Calculated properties

Compound; Symmetry; System; Theory; Remark; Result; observed
BaN6; P21/m, monoclinic; -; HSE; -; ΔH_f -0.1 eV/atom; formation enthalpy = -22.2 kJ/mol (298 K)
wurtzite-derived WZn3N4; -; -; G0W0@r2SCAN (with r2SCAN's spin-orbit coupling added); -; "calculated direct QP gap (G₀W₀+SOC) 4.00 eV; calculated G₀W₀+SOC gap difference E_g(direct) − E_g(fundamental) 0.22 eV"; -
SnPd5Se2; I4/mmm, tetragonal; -; r²SCAN; -; total magnetic moment per atom 0.0 μB per atom; -
LiCaCrF6; P-31c; -; r2SCAN+U; the magnetic order is undecided; total magnetic moment per atom 0.3 μB per atom; -
MgMnTe2; I-42d; temperature: 300; Boltzmann equation in r2SCAN; -; "average phonon linewidth-to-frequency ratio at 300 K from the Boltzmann transport equation with r2SCAN 0.98 %; ratio of coherence conductivity κ_c to total lattice thermal conductivity κ_L at 300 K (BTE with the r2SCAN functional) 1.59 %"; -
(101) GaMg2CuSe4 surface; I-42m, tetragonal; -; r²SCAN; -; E_surf 0.5 J m-2; -
γ-PbGe4O9; -; -; r²SCAN; -; "mass per unit volume 5.97 g/cc; energy relative to competing phases 19 meV atom⁻¹; cohesive energy of the solid 4.87 eV/atom"; PbGe4O9 (otjisumeite): density = 5.77 g/cm³ (single crystal, calculated from X-ray cell)
ReGd2O5; P4/n, tetragonal; temperature: 300; Boltzmann equation in PET-OMat, on a structure that the potential relaxed and DFT didn't; without scattering by spins; "mean phonon thermal conductivity κ_ph at 300 K from the Peierls-Boltzmann equation with a learned interatomic potential 1.96 W m⁻¹ K⁻¹; highest principal lattice thermal conductivity at 300 K from the Peierls–Boltzmann equation with a machine-learned force field 2.36 W m⁻¹ K⁻¹; Boltzmann-transport lattice thermal conductivity κ_l along the poorest-conducting direction at 300 K from a machine-learned force field 1.76 W m⁻¹ K⁻¹; ratio of largest to smallest principal lattice thermal conductivity at 300 K from the phonon Boltzmann equation with a machine-learnt potential 1.33; isotropic average of κ_l at 300 K in the absence of isotopic disorder (MLFF-based Boltzmann transport calculation) 1.97 W m⁻¹ K⁻¹; a-axis lattice thermal conductivity at 300 K (BTE, machine-learned potential) 1.76 W m⁻¹ K⁻¹"; -
NiAlW2O8; P1; -; r2SCAN+U; -; "mass per unit volume 7.79 g/cc; energy relative to competing phases 48 meV atom⁻¹"; -
Ca2GaPN4; Pmn21; -; HSE; -; calculated band gap E_g 2.7 eV; -
Cr2Mg3O7; Cmc21, orthorhombic; -; r2SCAN+U; -; "mass per unit volume 4.19 g/cc; energy relative to competing phases 108 meV atom⁻¹"; -
(010) InBa3 surface; Pnma, orthorhombic; -; r²SCAN; -; E_surf 0.3 J m-2; -
CrInTeO6; P-31c, trigonal; -; HSE; without scattering by spins; "κ_lat (a axis, 300 K, HSE06 BTE) 18.26 W m⁻¹ K⁻¹; κ_lat along the b axis at 300 K from the phonon Boltzmann equation in HSE06 18.26 W m⁻¹ K⁻¹; HSE06 lattice thermal conductivity κ_lat in the c direction at 300 K from the phonon Boltzmann equation 13.70 W m⁻¹ K⁻¹; isotropic average of κ_l at 300 K in the absence of isotopic disorder (HSE06 Boltzmann transport calculation) 16.91 W m⁻¹ K⁻¹; lattice thermal conductivity along the most conductive direction at 300 K from the Boltzmann transport equation with HSE06 18.26 W m⁻¹ K⁻¹"; -
ZnSr2Si2O7; P-421m, tetragonal; -; HSE; -; calculated minimum direct band gap 6.24 eV; -
Mn2Co2CaO8; Imm2, orthorhombic; -; r2SCAN+U; -; volume per atom 11 Å^3/atom; -
BaMn2P2O8; R-3, rhombohedral; -; r2SCAN+U; -; calculated band gap E_g 4.7 eV; -
Ti3Pb2O8; C2/m, monoclinic; -; r2SCANh; -; "calculated minimum direct band gap 2.99 eV; calculated band-gap energy (incl. SOC) 2.75 eV; mass per unit volume 6.30 g/cc; energy relative to competing phases 24 meV atom⁻¹"; -
LiPbHoSe3; Pnma; -; r2SCAN+rVV10; 4f moments left out; total magnetic moment per atom 0.0 μB per atom; -
CdNdAsO; P4/nmm, tetragonal; -; PBEsol, with HSE06's band energies; -; "electron weighted mobility μ_w (mobility × DOS mass^(3/2)) 30 cm²/(V s); c-axis electron mobility (tetragonal, trigonal or hexagonal) 180 cm²/(V s)"; -
chalcopyrite LiGaTe2; I-42d; -; r²SCAN; -; total magnetic moment per atom 0.0 μB per atom; -
La3SbSe2; Immm, orthorhombic; -; r²SCAN; -; "second-highest principal plasma energy divided by the highest 0.98; solar absorptivity of a planar surface 58 %; daylight transmittance at a film thickness of 10 nm 60 %; localised surface plasmon Q factor (−ε_1/ε_2) for 633 nm light 0.00; power reflection coefficient at 633 nm 21 %; difference in reflectivity between polarization directions at a wavelength of 633 nm 5 points"; -
In4Bi2S9; P-3c1, trigonal; -; derived from AMSET without the carriers' screening of phonons (r2SCAN's bands fitted to HSE06's, with spin-orbit coupling), and from the phonons' Boltzmann equation (r2SCAN); -; maximum figure of merit zT under electron doping at 300 K based on the computed lattice thermal conductivity 0.0453; -
Zr3Sc2N4; C2/m, monoclinic; spin-orbit: if heavy; r²SCAN; -; 300 K resistivity of 8-nm-wide square nanowires from r2SCAN, corrected for spin-orbit interaction where applicable 39.8 uOhm cm; -
(001) TaHf4N5 surface; I4/m, tetragonal; -; r²SCAN; -; E_surf 1.6 J m-2; -